Calculated properties

compound  space group  theory  result
CeCrO6Sb  P-31c, #163  r²SCAN+U  largest spin moment within a sphere 2.40 μB
FGd4Na5O16Si4  I-4, #82  DFT-r2SCAN  field gradient Vzz (F) -3.85 ×10²¹ V/m²; field gradient's asymmetry (F) 0.00
Pd8TaZn2  C2/m, #12  DFT-r2SCAN  permittivity at 633 nm (ε1) -0.41; permittivity at 633 nm (ε2) 29
CsNbO6Pu  Imma, #74  DFT-HSE06  calculated band gap 2.09 eV
Cs3TaTe4  I-43m  DFT-HSE06  calculated least direct gap 2.22 eV; calculated band gap with spin-orbit coupling 2.05 eV; calculated least direct gap with spin-orbit coupling 2.05 eV
AgNSr3  Pm-3m, #221  r²SCAN+rVV10  plasma frequency 3.36 eV; rms Fermi velocity 4.81 ×10⁵ m/s; resistivity times mean free path 22.4 ×10⁻¹⁶ Ω m²
Ag2Mg2Sr  I4/mmm, #139  DFT-r2SCAN  mean Bader charge (Sr) 1.37 e; mean Bader charge (Mg) 1.23 e; mean Bader charge (Ag) -1.91 e
PdRu2Sc4Zn  R-3m, #166  DFT-r2SCAN  wavelength (dip in reflectance) 440 nm; reflectance (dip in reflectance) 42 %
KScPuCl6  P-31c  r²SCAN+U  formation energy -2.36 eV/atom
As2Mo2O12Sr  P2_1/c, #14  DFT-HSE06  calculated least direct gap 4.43 eV; calculated band gap with spin-orbit coupling 4.34 eV
lead uranate (PbUO4)  Pbcm, #57  DFT-r2SCAN  field gradient Vzz (Pb) -14.6 ×10²¹ V/m²; field gradient's asymmetry (Pb) 0.95; field gradient Vzz (U) 45.0 ×10²¹ V/m²; field gradient's asymmetry (U) 0.09
C2CoLi6NiO14P2  Pm, #6  r²SCAN+U  electrons per atom (filled shells, P 3p) 1.1; band centre from the valence band top (filled shells, P 3p) -5.77 eV; electrons per atom (filled shells, O 2p) 5.0; band centre from the valence band top (filled shells, O 2p) -3.55 eV
Ba6I3RhS2  C2/m, #12  r²SCAN+rVV10  site moments (Rh) -0.09 μB
Ba3GaSb3  Pnma, #62  r²SCAN+rVV10  electron mass (along b) 0.40 m_e; electron mass (along a) 0.47 m_e; electron mass (along c) 2.8 m_e
Mg4NaP3  R-3m, #166  r²SCAN shifted to the HSE06 gap  refractive index at long wavelengths 2.60; electronic permittivity 6.75; refractive index at 589 nm 2.86; birefringence at long wavelengths 0.086; birefringence at 589 nm 0.138; onset of direct absorption at 1 per μm 2.54 eV
CuI4Li2  P-42m, #111  r²SCAN+rVV10 shifted to the HSE06 gap  refractive index at long wavelengths 2.21; electronic permittivity 4.88; refractive index at 589 nm 1.93; birefringence at long wavelengths 0.101; birefringence at 589 nm 0.105; onset of direct absorption at 1 per μm 1.41 eV